Calculated properties

We ran r2SCAN+rVV10//rev-vdW-DF2 on HCl on Si-terminated PtSi(011) (cell axes b < a < c) pre-covered with 10.1 Si/nm² (surface cell area 1.58 nm²) (remark: the same calculation in rev-vdW-DF2 missed its lab check on clean surfaces) and found that its adsorption energy (negative values indicate binding) is -0.35 eV and its change in E_ads with respect to the pristine surface (positive = less strongly bound) is -0.09 eV.

When a recoiling Te atom in Sb2Te3 (antimony tritelluride) (tetradymite structure, primary knock-on atom coordinated by 3 Sb, 140-atom simulation cell at 0 K with the r2SCAN+rVV10 lattice, Miller-Bravais recoil direction [0.09 0.91 -1 0.08], 16° from the nearest bond direction, straight-line path passing 0.8 Å from the Sb atom 2.9 Å ahead, single 17.2 eV recoil event) is calculated with PBEsol on r2SCAN geometries (remark: not checked against measurements), the max. PE over trajectory frames (perfect lattice taken as zero) is 9.56 eV.

When Ca_Ta in TaC (tantalum monocarbide) (space group Fm-3m, cubic) (chemical-potential range limited by precipitation of the pure elements or by vacancies forming spontaneously, without other compounds as competing phases) is calculated with PBEsol on r2SCAN geometries (remark: not checked against measurements), the Ca impurity formation energy in the Ta-rich limit, referenced to bulk Ca is 0.93 eV and the Ca impurity formation energy in the C-rich limit, referenced to bulk Ca is 0.50 eV.

We ran PBEsol on HSE06 geometries on a nearest-neighbor F_i–Ca_Ga pair in wurtzite gallium(III) nitride (space group P6_3mc, hexagonal) (charge -1, spin 1/2, about C1 symmetry, nucleus: Ga with 4 N at 1.93 to 1.95 Å, 4.5 Å from the atom with the most spin) (remark: the isotropic part lacks core polarization) and found that its ⁶⁹Ga isotropic hyperfine coupling is 13.0 MHz and its dipolar hyperfine coupling T(⁶⁹Ga) (A∥ = A_iso + 2T) is 6.59 MHz.

When the first transition structure for hydrolytic scission of the Si-Ge bond of Si(OH)2F-GeH3, a molecular model of SiGe, in water (3 further explicit waters, in pure water, associative path; at this point: Si-O forms and 2 H transfers) is calculated with B3LYP-D4/C-PCM, the internuclear distance of the scissile Si–Ge bond to the leaving group is 2.409 angstrom, the modulus of the imaginary frequency ωi is 495 cm⁻¹, the d(Si–O) of the forming bond is 1.811 angstrom and the angle θ between the incipient bond and the bond to the leaving group (LG) is 94 deg.

We ran PBEsol on HSE06 geometries on an O vacancy (charge +2; 5.3 Å into the amorphous Al2O3 from the interface at the C face (000-1) of 4H-SiC; nearest its centre are Al at 2.0 Å, O at 2.2 Å and O at 2.5 Å) in a stack of 4H-SiC(0001) with an overlayer of Al2O3 (remark: atoms' shifts narrowly missed their lab check; one small model of the interface; includes a wider rearrangement of the stack) and found that its change in initial-state O 1s binding energy caused by the defect at one atom 3.3 Å from its centre is 0.25 eV, its initial-state O 1s core-level shift (CLS) in binding energy due to the defect for a single atom at 3.4 Å from its centre (lower in value of 2 inequivalent sites there) is 0.34 eV, its defect-induced initial-state O 1s binding-energy shift for one atom 3.4 Å from the defect center (higher-valued of 2 site types at that distance) is 0.91 eV, its change in initial-state Al 2p binding energy caused by the defect at one atom 3.5 Å from its centre is 0.51 eV and its change in initial-state O 1s binding energy caused by the defect at one atom 3.6 Å from its centre is 0.50 eV.

When an O vacancy (charge 0; 4.6 Å into the amorphous SiO2 from the interface; nearest its centre are Si at 1.5 Å, Si at 1.5 Å and O at 2.5 Å) in a stack of 4H-SiC(1-100) with an overlayer of SiO2 is calculated with PBEsol on HSE06 geometries (remark: atoms' shifts narrowly missed their lab check; one small model of the interface), the change in initial-state O 1s binding energy caused by the defect at one atom 3.1 Å from its centre is 0.03 eV, the change in initial-state O 1s binding energy caused by the defect at one atom 3.5 Å from its centre is -0.02 eV, the defect-induced ΔEB(Si 2p) (initial state, averaged over 2 atoms 3.7 Å from the defect center) is 0.04 eV, the defect-induced ΔEB(O 1s) (initial state, averaged over 2 atoms 3.8 Å from the defect center) is 0.01 eV, the change in initial-state Si 2p binding energy caused by the defect at one atom 3.8 Å from its centre is -0.01 eV and the defect-induced ΔEB(Si 2p) (initial state, averaged over 2 atoms 4.0 Å from the defect center) is 0.05 eV.

We ran CCSD(T)//ωB97X-D3(BJ) on the gas-phase dissociative ionization e⁻ + SiPhCl2 → SiPhCl + Cl⁺ + 2 e⁻ (remark: not checked against measurements) and found that its 0 K thermochemical threshold energy is 16.08 eV.

When an N atom (in C10H31N5Ta; bonded to 2 C and Ta; one of 4 alike) of reacted Ta(NMe2)5 (turned into C10H31N5Ta (with H from the slab, on O)) on (101) face of alpha-cristobalite SiO2 carrying 4.9 hydroxyls per square nanometre as single silanols (at a coverage of 0.61/nm²) is calculated with r2SCAN ΔSCF on r2SCAN+rVV10 geometries (remark: not checked against measurements; other products may be lower), the ΔBE(N 1s) referenced to N with 2 C neighbors and one Ta neighbor in gaseous Ta(NMe2)5, 5-atom average is 0.32 eV, the ΔEIS(N 1s) relative to N bonded to 2 C and Ta in gaseous Ta(NMe2)5, averaged over 5 such atoms is 0.94 eV and the ΔEFS(N 1s) relative to N bonded to 2 C and Ta in gaseous Ta(NMe2)5, mean over 5 such atoms is -0.62 eV.

We ran r²SCAN on an O atom (bonded to 4 In; 3.55 Å from the defect) at interstitial H (charge -1; as a hydroxyl; nearest metals Zn at 2.4 Å, In at 2.6 Å, In at 2.7 Å, Zn at 2.8 Å and In at 2.9 Å) in amorphous indium zinc oxide with an atomic In:Zn ratio of 2:1 (remark: such values missed their lab check; a learned potential made the glass; it may ionize in a larger cell; metals trap two of the electrons, and in HSE06 such forms are almost never as stable as charge +1; includes a lasting rearrangement of the glass; the sign means little, as η is near 1) and found that its C_Q (e²qQ/h) of ¹⁷O is -2.26 MHz and its asymmetry parameter of the nuclear quadrupole interaction is 1.

We ran ωB97M-V/SMD//B3LYP-D4 on the aqueous cleavage of the Si-Si bond of SiH-Si at a corner of a ten-atom cage cut from silicon and capped with H, as on a (111) face (a cluster model of silicon) by water (helped by H3PO4) (1 M etchant, 3 more waters treated explicitly, associative channel, distinct from the lowest-lying path found) (remark: this method missed its lab check) and found that its Gibbs free energy of activation ΔG‡ at 25 °C for the greatest climb from the reactants or any previously reached minimum is 167.9 kJ mol⁻¹.

When HfO2 (polar orthorhombic Pca2₁) doped with Nd on 6.25% of the cation sublattice and charge-balanced by vacancies on 1.56% of O sites (εxx = εyy = +2% referred to the polar phase's (111) plane, this phase's own lowest-energy orientation, one SQS realization, Hf30Nd2O63) is calculated with LDA (remark: not checked against measurements), the film energy relative to the polar orthorhombic phase (Pca2_1) film is 0.0 meV per formula unit.

We ran PBEsol on r2SCAN geometries on dissolved Au in MoP (molybdenum monophosphide) (space group P-6m2, hexagonal) (chemical-potential range limited by precipitation of the pure elements or by vacancies forming spontaneously, without other compounds as competing phases) (remark: not checked against measurements) and found that its activation energy for interstitial diffusion at equilibrium under Mo-rich conditions, referenced to the most stable site is 6.27 eV and its activation energy for interstitial diffusion at equilibrium under P-rich conditions, referenced to the most stable site is 6.25 eV.

When the reaction ZrCp2Cl2* + Al(C2H5)3* → Al(C2H5)3Cl* + ZrCp2Cl* on Al-terminated D023-ZrAl3(110) is calculated with harmonic transition-state theory on rev-vdW-DF2 (remark: this method missed its lab check on barriers), the log10 of the forward rate constant in site⁻¹ s⁻¹ at 200 °C and unit coverages is 6.7, the log10 of the forward rate constant in site⁻¹ s⁻¹ at 300 °C and unit coverages is 7.9, the log10 of the forward rate constant in site⁻¹ s⁻¹ at 400 °C and unit coverages is 8.7 and the log10 of the backward rate constant in site⁻¹ s⁻¹ at 300 °C and unit coverages is 6.6.

When C_O in wurtzite zinc(II) oxide (total spin moment of 2 μB in the 0 charge state and 1 μB in the -1 charge state) is calculated with HSE06 (remark: such values missed their lab check), the luminescence band width at 0 K for capture of a hole by the defect with charge -1 is 0.38 eV.

When Sr_La in rhombohedral lanthanum aluminum oxide is calculated with r²SCAN, the shortest Sr–O bond length, q = 0 is 2.58 angstrom, the strontium displacement from the lattice site in the 0 charge state is 0.06 angstrom, the shortest Sr–O bond length, q = -1 is 2.58 angstrom and the strontium displacement from the lattice site in the -1 charge state is 0.00 angstrom.